Computed values

reaction Mo((CH3)3CN)2Cl2* → Mo(CH3C(CH2)(CH3)N)((CH3)3CN)Cl2* + H* on Mo(110) precovered with 9.1 NH per nm², 1.75 nm² surface supercell by harmonic transition-state theory on optB88-vdW//rev-vdW-DF2 (remark: the same calculation in rev-vdW-DF2 missed its lab check on clean surfaces' barriers; the layer has a lower arrangement that the search missed; the layer rearranges into a higher form than its reference, and a lower one may exist; may be too fast, as any rise to the separated fragments isn't counted) => log10 of the reaction probability per collision from the gas (300 °C, if the layer doesn't block it) 0.0